Computed values

With r2SCAN meta-GGA, we obtain for Na2AuO2 (space group I4/mmm) a shortest Au–O bond length of 1.93 Å and a shortest Na–O bond length of 2.34 Å.
Calculations on MnY2KO5 (space group Immm, orthorhombic) with r2SCAN+U yield a shortest Mn–O bond length of 1.84 Å, a shortest Y–O bond length of 2.23 Å and a shortest K–O bond length of 2.92 Å.
Calculations on SrVGe3 (space group P63/mmc) with r2SCAN meta-GGA yield a shortest V–Ge bond length of 2.56 Å and a shortest Sr–Ge bond length of 3.14 Å.
Calculations on CoCaGe3 (space group Cmmm, orthorhombic) with r2SCAN meta-GGA yield a shortest Co–Ge bond length of 2.30 Å and a shortest Ca–Ge bond length of 3.08 Å.